First-principles data

## F₄MgSr [Cmc2₁, No. 36]
r2SCAN results
ε_∞: 2.11

## NaAlSe2 [I4/mcm]
B3LYP results
ε_∞: 4.72
wavenumber of the lowest optical phonon at the Γ point: -28 cm^-1
highest optical phonon frequency for q → 0 including the nonanalytic term: 405 cm^-1

## Ba₂InSbSe₅ [Cmc2₁, No. 36]
r2SCAN results
ε_∞: 7.64

## Bi2TiO5 [Cmc21]
PBE0 results
ε_∞: 4.61
wavenumber of the lowest optical phonon at the Γ point: 52 cm^-1
highest optical phonon frequency for q → 0 including the nonanalytic term: 919 cm^-1

## Cd3MnTe4 [I-42m]
PBEsol+U, on the structure from r²SCAN results
ε_∞: 8.26

## MgO [Fm3̄m, No. 225]
HSE06 results
ε_∞: 2.97
wavenumber of the lowest optical phonon at the Γ point: 393 cm^-1
highest optical phonon frequency for q → 0 including the nonanalytic term: 722 cm^-1
observed: electronic permittivity 2.95 (table mostly at 300 K)

## SrSn3Se4 [R3m]
HSEsol results
ε_∞: 15.68
wavenumber of the lowest optical phonon at the Γ point: 45 cm^-1
highest optical phonon frequency for q → 0 including the nonanalytic term: 184 cm^-1

## Mg2HgTe3 [Cc]
r2SCAN results
ε_∞: 6.61
wavenumber of the lowest optical phonon at the Γ point: 25 cm^-1
highest optical phonon frequency for q → 0 including the nonanalytic term: 275 cm^-1